First-principles data

TS2 for aqueous cleavage of the Ge-Ge bond of Ge(OH)₂F-GeH₃ (germanium cluster model) by OH⁻, 3 further explicit waters, etchant at 1 mol/L, associative path; at this point: Ge-Ge breaks
functional: ωB97M-V/SMD//B3LYP-D4
Wiberg index of the scissile Ge–Ge bond to the leaving group: 0.13
IAO charge on the central Ge atom: 1.78 e
IAO partial charge of the leaving germanium atom: -0.34 e

first intermediate in the aqueous cleavage of the Ge-Ge bond of GeH2(GeH3)-GeH3 (a cluster model of germanium) by F⁻, 2 further explicit waters, etchant at 1 mol/L, direct path with no adduct; at this point: with the bond broken and a new group on the center
functional: ωB97M-V/SMD//B3LYP-D4
Wiberg index of the scissile Ge–Ge bond to the leaving group: 0.12
IAO charge on the central Ge atom: 0.63 e
IAO partial charge of the leaving germanium atom: -0.30 e
Ge–F Wiberg index for the newly created bond: 0.43